Calculated properties

| compound | space group | theory | V/N [Å3/atom] |
|---|---|---|---|
| Co2GeAs3 | Pm, no. 6 | r2SCAN meta-GGA | 15.2 |
| YC7 | C2/m | r2SCAN+D4 | 10.2 |
| Cu2MgSnS4 | I-42m | r2SCAN+rVV10 | 20.3 |
| Sb2Se2S | R-3m, no. 166 | HSE06+D3 | 24.5 |